First-principles data

| Crystal | Symmetry | System | Method | Remark | Result |
|---|---|---|---|---|---|
| Ir1 Mn6 N2 Ni1 | P4/mmm, #123 | under 2.5 GPa pressure | LDA | - | V/N 9.7 Å3/atom |
| As2 Te3 Y4 | P-6m2, #187 | - | TPSS | - | theoretical E_gap 0.00 eV |
| AuCu3-type LaSn3 | - | +1.5% strain applied along the [001] axis | PET-MAD-S 1.6 (machine-learned potential) | - | strain-induced change in total energy 0.890 meV per atom; uniaxial tensile stress (negative in compression) 0.632 GPa |
| C2Si3 | R-3m | - | PBEsol | without LO-TO splitting | ω_max(Γ) 1018 cm-1 |